Calculated properties

According to HSE06, ordered Ba₀.₇₅Ca₀.₂₅ in #225 has a DOS within ~0.2 eV of EF of 1.492 states/eV per atom.
According to HSE06, the platinum germanide PtGe₂ in #58 (+3.6% uniaxial strain along [001]) has a DOS within ~0.2 eV of EF of 0.317 states/eV per atom, a strain energy Es of 6.916 meV/atom and a longitudinal stress in uniaxial tension (+) or compression (−) of 2.858 GPa.
According to r²SCAN+D4, AuCa in Cmcm has a DOS within ~0.2 eV of EF of 0.500 states/eV per atom.
At the PBEsol level, HfSe₃Te₃Zr₂ in #156 (at 4.5 GPa) shows a DOS within ~0.2 eV of EF of 0.285 states/eV per atom.
At the rVV10 level, AlB₄N₄P in #160 (+2.4% shear strain between [11-20] and [1-100]) shows a DOS within ~0.2 eV of EF of 0.024 states/eV per atom.
According to optB88-vdW, cubic H₂Lu (+1.5% shear strain between [001] and [110]) has a DOS within ~0.2 eV of EF of 0.197 states/eV per atom, an average Fermi velocity of 7.049 10⁵ m/s, a strain energy Es of 0.593 meV/atom and a shear component of the stress tensor of 1.190 GPa.
According to MS-PBEl, AuSnSb in P3m1 (at 3 GPa) has a DOS within ~0.2 eV of EF of 0.405 states/eV per atom and an average Fermi velocity of 11.89 10⁵ m/s.
At the HSE06 level, MoCo3Si4 in R3 shows a DOS within ~0.2 eV of EF of 0.255 states/eV per atom, a Voigt–Reuss–Hill shear modulus of 113.6 GPa, a polycrystalline Young's modulus (Hill) of 289.9 GPa, a single-crystal elastic constant C11 of 367.1 GPa, a single-crystal elastic constant C12 of 124.0 GPa and a single-crystal elastic constant C13 of 140.9 GPa.
At the LDA level, SbScSe in #129 (+3% uniaxial strain along [001]) shows a DOS within ~0.2 eV of EF of 0.387 states/eV per atom, a strain energy Es of 7.118 meV/atom and a longitudinal stress in uniaxial tension (+) or compression (−) of 3.197 GPa.
According to r²SCAN+rVV10, WMo2 in Fd-3m (on the lattice of WCr2) has a DOS within ~0.2 eV of EF of 0.876 states/eV per atom.
According to MS2, Zr4GaSi in I422 has a DOS within ~0.2 eV of EF of 0.749 states/eV per atom.
According to r²SCAN, the Zr-Ga-Al compound ZrGa₂Al in #123 has a DOS within ~0.2 eV of EF of 0.438 states/eV per atom, a direction-averaged Drude plasma frequency of 7.247 eV, a bare in-plane plasma frequency ωp,ab of 7.362 eV, an unscreened plasma frequency along c of 7.010 eV, a ρ × λ (directional average) of 9.152 10⁻¹⁶ Ω m² and a resistivity–mean free path product in the basal plane of 8.894 10⁻¹⁶ Ω m².
At the mBEEF level, ordered HgGe₀.₅Si₀.₅Bi₂ in #82 shows a DOS within ~0.2 eV of EF of 0.146 states/eV per atom.
At the HSE06 level, the Ti-Re-Ni compound Ti₃ReNi₂ in #123 shows a DOS within ~0.2 eV of EF of 0.704 states/eV per atom.
According to LAK, the Mg-Ti-W compound MgTi₂W in #123 has a DOS within ~0.2 eV of EF of 0.858 states/eV per atom and an average Fermi velocity of 2.792 10⁵ m/s.
According to r²SCAN, In₃S₂Se₂ in #12 (-4.5% biaxial strain in the (001) plane) has a DOS within ~0.2 eV of EF of 0.185 states/eV per atom, a strain energy Es of 34.67 meV/atom and an avg. in-plane stress (+ = tension) of -5.387 GPa.
According to r²SCAN, Hg₄MnSe₂Te₃ in #44 (remark: not the ground state) has a DOS within ~0.2 eV of EF of 0.043 states/eV per atom, a near-EF spin polarization of 78.10 % and a largest local spin magnetic moment μ_spin of 4.524 μ_B.
At the PBEsol level, the Y-In-Sn compound Y₂InSn in #38 shows a DOS within ~0.2 eV of EF of 0.723 states/eV per atom, an average Fermi velocity of 3.579 10⁵ m/s, a Voigt–Reuss–Hill shear modulus of 37.80 GPa, a polycrystalline Young's modulus (Hill) of 95.73 GPa, a direction-averaged Drude plasma frequency of 3.258 eV and a ρ × λ (directional average) of 18.43 10⁻¹⁶ Ω m².
At the PBEsol level, LaScCS in R3m (on the lattice of YScCS) shows a DOS within ~0.2 eV of EF of 0.302 states/eV per atom and an average Fermi velocity of 1.738 10⁵ m/s.
According to LDA, the Ir-Ga compound Ir₇Ga in #225 has a DOS within ~0.2 eV of EF of 0.831 states/eV per atom.
At the HSE06 level, LaAuZn2Ga in I4mm shows a DOS within ~0.2 eV of EF of 0.394 states/eV per atom.
According to r²SCAN, Na3HgF6 in R3 (at 4 GPa) (remark: doubtful: the average over energy may be far from the value at the Fermi level itself, and can even change the other way) has a DOS within ~0.2 eV of EF of 0.999 states/eV per atom.
At the PBEsol level, the barium zinc germanide BaZnGe in #194 (+2.4% biaxial strain in the (0001) plane, other dimensions held) shows a DOS within ~0.2 eV of EF of 0.238 states/eV per atom, a strain energy Es of 10.66 meV/atom and an avg. in-plane stress (+ = tension) of 2.549 GPa.
According to HISS, the Pd-In compound Pd₂In₃ in #164 (+2% uniaxial strain along [11-20]) has a DOS within ~0.2 eV of EF of 0.219 states/eV per atom, a strain energy Es of 2.662 meV/atom and a longitudinal stress in uniaxial tension (+) or compression (−) of 2.317 GPa.
At the vdW-DF-cx level, orthorhombic B₂Ru (+0.5% biaxial strain in the (100) plane) shows a DOS within ~0.2 eV of EF of 0.211 states/eV per atom, a strain energy Es of 0.842 meV/atom and an avg. in-plane stress (+ = tension) of 3.303 GPa.
At the HSE06 level, rocksalt SSc (+3.6% uniaxial strain along [110]) shows a DOS within ~0.2 eV of EF of 0.409 states/eV per atom, an average Fermi velocity of 9.008 10⁵ m/s, a strain energy Es of 7.817 meV/atom and a longitudinal stress in uniaxial tension (+) or compression (−) of 3.845 GPa.
According to r²SCAN, Ca2ScSe3 in Immm (on the lattice of Ca2LaSe3) has a DOS within ~0.2 eV of EF of 0.536 states/eV per atom.
At the rev-vdW-DF2 level, the Zr-Au-Cu-Sn compound ZrAuCuSn in #216 shows a DOS within ~0.2 eV of EF of 0.438 states/eV per atom.
At the r²SCAN level, the Sc-Ag-Sn compound ScAgSn in #187 (on the lattice of ScAgGa) shows a DOS within ~0.2 eV of EF of 0.490 states/eV per atom, an average Fermi velocity of 5.175 10⁵ m/s, a direction-averaged Drude plasma frequency of 4.636 eV, a bare in-plane plasma frequency ωp,ab of 4.069 eV, an unscreened plasma frequency along c of 5.601 eV and a ρ × λ (directional average) of 13.91 10⁻¹⁶ Ω m².
According to optB86b-vdW, TiAgAl3 in P3m1 has a DOS within ~0.2 eV of EF of 0.639 states/eV per atom.
At the LDA level, CoTe2 in P-3m1 shows a DOS within ~0.2 eV of EF of 0.487 states/eV per atom.
According to HSE06, the Mo-Cu compound MoCu₃ in #123 (on the lattice of TaCu3) has a DOS within ~0.2 eV of EF of 0.478 states/eV per atom and an average Fermi velocity of 5.190 10⁵ m/s.